A sheet of Sb2Te3 in Pnma (1 layer) was studied in PBE+D3(BJ), where its ⟨d<sub>NN</sub>⟩ equals 2.920 angstrom, its distance between the outermost atomic planes equals 6.586 angstrom, its unit cell dimension a equals 4.234 angstrom and its cell parameter along the b axis equals 10.35 angstrom.
VSe2 in P-3m1 was studied in vdW-DF-cx (remark: not the ground state), where its total magnetic moment per atom equals 0.00 μ_B/atom.
The (110) surface of HfSiO4 in I41/amd (11.6 Å film) was studied in PBE0@PBE, where its IP equals 9.59 eV.
A neutral S vacancy in Hf<sub>2</sub>N<sub>2</sub>S in Immm (25-atom cell, from the pure elements) was studied in MACE-MPA-0 (machine-learned potential), where its formation enthalpy equals 3.74 eV.